Calculated properties

Formula, Space group, Case, Method, Result
ScInW2N6, Pm, (100)-plane biaxial strain: -1%, HSEsol, calculated energy band gap 2.41 eV
Mg3Y2Hf, P4/mmm, -, WC, E_f 0.04 eV/atom